Q: What does RPBE give for O at the asymmetric 35.4° grain boundary (1 -4 1)/(-11 -4 5) (Σ27) in fcc Cu (lowest arrangement found, 9.83 solute atoms per nm²) (remark: not checked against measurements; the solute changed the boundary's structure; a lower structure may exist)?
A: The segregation energy from its most stable site in bulk Cu (negative if bound) (mean per solute atom) is -1.14 eV.